First-principles data

[DFT (r2SCAN)] SrPd2P2 [I4/mmm]: λ_dip (reflectance) = 690 nm, dip reflectivity R_dip = 39 %
[r2SCAN shifted to the HSE06 gap] BaSnSr [Pnma]: calculated onset energy in excess of the band gap E_g = 0.03 eV, E_onset (direct absorption, α = 10/μm) = 1.36 eV, direct-transition absorption coefficient α(589 nm) = 49 per μm, ideal solar cell efficiency for a 0.5 μm thick absorber with direct absorption only = 12.0 %
[DFT (r2SCAN)] HfZr2 [Cmcm]: incompressibility = 100 GPa
[r2SCAN+rVV10 shifted to the HSE06 gap] AlBiSe [P21/m]: calculated onset energy in excess of the band gap E_g = 0.25 eV, E_onset (direct absorption, α = 10/μm) = 2.14 eV, direct-transition absorption coefficient α(589 nm) = 9.1 per μm, ideal solar cell efficiency for a 0.5 μm thick absorber with direct absorption only = 23.3 %